First-principles data

We ran DFT-r2SCAN on Lu3Ni6Si2 (space group Im-3m) and found that its volume is 14.4 Å³/atom.
When NiPtCm2O6 (space group P21/c) is calculated with r2SCAN+U, the energy above hull is 0.0 meV/atom, the density is 11.6 g/cm³, the net moment is 2 μB per formula unit and the formation energy with spin-orbit coupling is -2.332 eV/atom.